GGA-PBEsol run on CaMgSn₂ (#123) (remark: doubtful) finished: average Fermi velocity = 7.046 10⁵ m/s
PBE+D4 run on CaCuOSe (#47) finished: average Fermi velocity = 5.631 10⁵ m/s
vdW-DF-cx run on zirconium monobromide (ZrBr) (#166) finished: average Fermi velocity = 1.885 10⁵ m/s
GGA-PBEsol run on AgCu₂In (#156) finished: average Fermi velocity = 9.311 10⁵ m/s